Task: estimate the transition-state theory on ωB97M-V//r²SCAN+rVV10 result for the reaction O-H* + TiBr4 → O-TiBr3* + HBr on a-SiO2 slab with 4.1 surface OH per nm² (1.45 nm² surface unit cell, gas-phase pressure of 10 Pa) (remark: r2SCAN+rVV10 missed its lab check on sticking probabilities; a higher saddle may lie on the way; a lower path may exist; one patch of a glass that a learned potential made; the adsorbed and transition states count from slightly different forms of the surface; the slab has a lower form).
Answer: lg(r_net / s⁻¹) per site, competing pathways excluded, T = 150 °C 1.2, lg(r_net / s⁻¹) per site, competing pathways excluded, T = 250 °C 0.8, lg(r_net / s⁻¹) per site, competing pathways excluded, T = 350 °C 0.5 and lg(r_net / s⁻¹) per site, competing pathways excluded, T = 450 °C 0.3

Task: estimate the transition-state theory on optB88-vdW//r²SCAN+rVV10 result for TiCl4 adsorbed on a full inhibitor layer of bis(dimethylamino)dimethylsilane (bound by SiMe2(NMe2)2 + H* → SiC4H12N* + C2H7N; 2.0 per nm²), less one molecule per cell, on a-TiO2 slab with 4.1 surface OH per nm² (1.46 nm² surface unit cell, gas-phase pressure of 10 Pa) (remark: not checked against measurements; one patch of a glass that a learned potential made; with estimated vibrations).
Answer: lg θeq for molecular adsorption at 250 °C, with no reactions considered -2.6

Q: What does r2SCAN meta-GGA give for an In atom (bonded to 6 O; 3.58 Å from the defect) at interstitial H (charge -1; as a hydroxyl; nearest metals In at 2.4 Å, In at 2.6 Å, In at 2.6 Å, In at 2.9 Å and In at 3.0 Å) in amorphous In-Zn-O with In:Zn = 5:1 (remark: such values missed their lab check, which had only other elements; a learned potential made the glass; it may ionize in a larger cell; metals trap two of the electrons, and in HSE06 such forms are almost never as stable as charge +1; includes a lasting rearrangement of the glass)?
A: The ¹¹⁵In NMR quadrupolar coupling parameter C_Q is 139 MHz and the electric field gradient asymmetry parameter is 0.35.

Q: What does DFT (PBEsol) give for the (6 -1 1) surface plane of NiAl (space group Pm-3m, cubic) (unreconstructed, vicinal to Al-ended (100), third lowest-energy edge termination in PBEsol at midway chemical potentials, whose least coordinated atom is Al with 4 neighbours, with 1 more Al atom per period than the crystal and its terraces would have) (remark: not checked against measurements)?
A: The surface energy γ (chemical potentials midway between the pure elements' limits) is 2.5 J m⁻².

Q: What does ωB97M-V//ωB97X-D3(BJ) give for the splitting of a free ZnClI molecule into neutral ZnI and Cl fragments (remark: not checked against measurements)?
A: The dissociation energy at 0 K is 4.33 eV.

Q: What does optB88-vdW//r²SCAN+rVV10 give for the reaction [C4H9O3P]H* + MoCl5 → [C4H9O3P]MoCl4* + HCl at a full inhibitor layer of butylphosphonic acid (bound by BuPO3H2 + OH* → PC4H10O3* + H2O; 5.6 per nm²), less one molecule per cell, on Cu2O(100) with 5.6 bridging OH/nm² (model of native copper oxide) (cell footprint 1.43 nm²) (remark: not checked against measurements; the reference layer relaxed to a lower form)?
A: The reaction energy between isolated reactants and isolated products is 0.95 eV.

Q: What does r²SCAN on r²SCAN+rVV10 geometries give for a C atom (bonded to 3 H and C) of intact adsorbed MeCHO on monoclinic HfO2(-111) hydroxylated to 2.3 bridged and 2.3 terminal OH groups/nm² (surface coverage 0.76 nm⁻²) (remark: a bond of the surface opens)?
A: The initial-state Bader charge of C (no core hole) is -0.01 e, the Bader atomic charge q(C) in the core-hole final state, hole charge counted is -1.13 e and the ΔN_Bader of the adsorbate (core-hole state minus ground state, overestimates charge transfer) is 0.21.

Q: What does harmonic transition-state theory on RPBE//rev-vdW-DF2 give for SiH2OC(CH3)(CHC(CH3)(O))* → SiH2* + acac* on Ru(10-11) (acac: acetylacetonate) (remark: the barrier may be too low, as DFT didn't follow the whole path; a reactant or product has no intact minimum)?
A: The 300 °C reverse rate constant per site at unit coverages, log10(k/s⁻¹) is 7.1.